Computed values

Task: estimate the DFT (r2SCAN) result for the (001) surface of Pb8RhTi15O39F [Cm].
Answer: surface energy σ 0.81 J/m²

Task: estimate the r2SCANh result for rhombohedral FeGaIn2O6 [R3].
Answer: calculated Eg^dir 3.14 eV, ρ 6.71 g/cm³ and energy relative to the most stable decomposition products 56 meV per atom

Task: estimate the DFT (r2SCAN) result for triclinic Cs7Ge6KO35TeTi6Zr4 [P1].
Answer: volume 17.6 Å3/atom

Task: estimate the DFT (r2SCAN) result for the monoclinic Ag2CeO3(1 1 0) surface [C2/m].
Answer: surface energy σ 0.57 J/m²